Simulation summary

compound & case & theory & remark & binding energy referenced to interstitial hydrogen 6.5 Å inside the silicon (positive when bound, Fermi level at the silicon valence band edge) [eV] & binding energy EB (reference: H interstitial 6.5 Å into the Si, EF = (EC + EV)/2 in Si, positive means bound) [eV] & binding energy with respect to the hydrogen interstitial 6.5 Å deep in the silicon (positive when bound) for a Fermi level at the silicon conduction band edge [eV] \\
\hline
dangling Si bond with mixed Si2O back-bonding and added H, near the interface of Hf0.5Zr0.5O2/SiO2 on Si(001) & 0.6 Å into the Si from interface 1, the upper (001) face of Si against SiO2 & HSE & one site in one model; a lower structure may be missing; this method missed its lab check & 1.67 & 2.65 & 2.48 \\